DFT results

r²SCAN+rVV10 run on Nb3Sb2Te5 (space group Pn-3m) finished: calculated bandgap = 0.9 eV